Simulation summary

Ag on Cu's site at the coherent twin boundary on (111) in Cu (space group Fm$\bar{3}$m) was studied in RPBE on r2SCAN geometries (remark: not checked against measurements), where its segregation energy (on the site nearest the fault plane, negative if bound) equals -0.009 eV.
Within HSE06 on r2SCAN geometries, interstitial Cu at the antiphase boundary on (110) in InAs (space group F-43m) (after sliding sideways from the ideal structure, charge +1) (remark: not checked against measurements) is found to have a segregation energy (on the lowest site in the fault, negative if bound) of -0.046 eV.
Within r2SCAN, Rh on Ir's site at the intrinsic stacking fault on (111) in Ir (space group Fm$\bar{3}$m) (remark: not checked against measurements) is found to have a segregation energy (on the site nearest the fault plane, negative if bound) of -0.052 eV.
Within BEEF-vdW on rescaled rev-vdW-DF2 geometries, a single iodine atom substituted into the titanium lattice 2.2 Å beneath the (0001) face (remark: the same calculation in rev-vdW-DF2 missed its lab check on pure metals; magnetic, but relaxed without spin; reference state: magnetic, but relaxed without spin) is found to have a segregation energy (from the like site 4.5 Å deep, negative if this site is favored) of 0.59 eV.
In on C's site at the intrinsic stacking fault on (111) in C (space group Fd-3m) (charge -1) was studied in PBEsol on rescaled r2SCAN geometries (VASP) (remark: not checked against measurements), where its segregation energy (on the site nearest the fault plane, negative if bound) equals -0.955 eV.
Within PBEsol on r2SCAN geometries, interstitial Li at the prismatic stacking fault on (11-20) in AlN (space group P6$_3$mc) (R = 1/2[1$\bar{1}$01], q = +1) (remark: not checked against measurements) is found to have a segregation energy (on the lowest site in the fault, negative if bound) of -1.110 eV.
Within RPBE on rescaled rev-vdW-DF2 geometries, sulfur incorporated substitutionally at one site in the highest atomic plane of the stepped rhodium (211) surface (remark: the same calculation in rev-vdW-DF2 missed its lab check on pure metals; reference state: run without spin, though it may be magnetic) is found to have a segregation energy (from the like site 4.5 Å deep, negative if this site is favored) of -2.85 eV.
Interstitial Cu at the intrinsic stacking fault on (111) in BN (space group F-43m) (charge +1) was studied in r2SCAN (remark: not checked against measurements), where its segregation energy (on the lowest site in the fault, negative if bound, from the side of the polar fault on which the guest's energy is lower) equals -0.762 eV.
Interstitial Na at the extrinsic stacking fault on (111) in Si (space group Fd$\bar{3}$m) (q = +1) was studied in PBEsol on rescaled r2SCAN geometries (VASP) (remark: not checked against measurements), where its segregation energy (on the lowest site in or beside the fault, negative if bound) equals -0.696 eV.
substitutional S at a top-layer Ni site of the Ni-terminated δ-Ni$_2$Si(100) surface (axis convention b < a < c, S relaxes away from the substitutional site) was studied in BEEF-vdW on rescaled rev-vdW-DF2 geometries (remark: the same calculation in rev-vdW-DF2 missed its lab check on pure metals; run without spin, though it may be magnetic; metastable, as the impurity lies lower away from the site), where its segregation energy (from the like site 4.4 Å deep, negative if this site is favored) equals -3.76 eV.
Interstitial He at the single Shockley stacking fault (3,1) on (0001) in SiC (space group P63mc) (4H polytype, Zhdanov numbers counted towards the Si face, charge 0) was studied in PBEsol on rescaled r2SCAN geometries (VASP) (remark: not checked against measurements), where its segregation energy (on the lowest site in or beside the fault, negative if bound) equals -0.009 eV.
Within r2SCAN+rVV10 on rescaled rev-vdW-DF2 geometries, one Al atom filling a single Si vacancy in the uppermost plane of the Co/Si-terminated CoSi (100) facet (remark: the same calculation in rev-vdW-DF2 missed its lab check on pure metals; the slab may have a lower magnetic state) is found to have a segregation energy (from the like site 4.4 Å deep, negative if this site is favored) of 0.17 eV.
a single In_Si defect 2.7 Å beneath the Si-terminated IrSi(011) surface (cell edges b₀ < a₀ < c₀) was studied in BEEF-vdW on rescaled rev-vdW-DF2 geometries (remark: the same calculation in rev-vdW-DF2 missed its lab check on pure metals; reference state: a whole plane shifted sideways, so it may depend on the slab's size), where its segregation energy (from the like site 4.5 Å deep, negative if this site is favored) equals -0.25 eV.
Within r2SCAN (VASP), Zr on In's site at the intrinsic stacking fault on (111) in InSb (space group F$\bar{4}$3m) (q = +1) (remark: not checked against measurements; uncertain by about 0.005 eV from the potential step across the fault) is found to have a segregation energy (on the site nearest the fault plane, negative if bound, from the side of the polar fault on which the guest's energy is lower) of -0.113 eV.
W on Sc's site at the coherent twin boundary on (111) in Al$_3$Sc (space group Pm$\bar{3}$m) (twinned by reflection) was studied in RPBE on rescaled r2SCAN geometries (VASP) (remark: not checked against measurements; the reference site may not be converged), where its segregation energy (on the site nearest the fault plane, negative if bound) equals 0.025 eV and its segregation energy (on the lowest site near the fault, negative if bound) equals -0.101 eV.
Within PBEsol on r2SCAN geometries, Bi on Ta's site at the top of the slip by 1/2[1-11] on (110) in Ta (space group Im$\bar{3}$m) (remark: not checked against measurements) is found to have a segregation energy (on the site nearest the fault plane, negative if bound) of -0.135 eV.